LDA run on TaW5 (Cmmm), at 6 GPa finished: calculated VBM–CBM gap = 0.00 eV
HSE06 run on La2Pd2PBiO2 (P4mm), at 2.5 GPa finished: calculated VBM–CBM gap = 0.00 eV
HSE06 run on CsScS2O8 (P-3m1) finished: calculated VBM–CBM gap = 6.25 eV
evGW0@r2SCAN run on BN (boron nitride) (Fmm2), sheared by +1.5% between the [100] and [010] axes finished: calculated VBM–CBM gap = 5.33 eV; vs lab value: unstrained BN (hexagonal, P63/mmc): band gap = 6.0 eV
HSE06 run on Mg4ZnTe5 (I-4m2) finished: calculated VBM–CBM gap = 2.85 eV
DD-r2SCANH run on K2AcLaSe4 (P2/m), lattice parameters set to K2AcLaS4 values finished: calculated VBM–CBM gap = 3.57 eV
DD-r2SCANH run on CrVO4-type indium vanadate, uniaxial strain ε = +0.8% along [100] finished: calculated VBM–CBM gap = 5.85 eV
SCAN run on W2Cu (Fmmm), lattice parameters set to W2Ag values finished: calculated VBM–CBM gap = 0.00 eV